Compound  System  Theory  Remark  Smallest bonded O–Zr distance [Å]  Length of the longest oxygen–zirconium bond [Å]  Surface–adsorbate O–Si bond length [Å]
bare m-ZrO2(-111) surface  surface O atom (bonded to 2 Zr, and to Si of the adsorbate; 0.1 Å above the adsorbate-free surface's top heavy atom) beside reacted SiHCl3 (split into Cl2HSi (on O and Zr) and Cl (on Zr)), coverage = 0.75/nm2  r2SCAN+rVV10  other products may be lower  2.20  2.29  1.60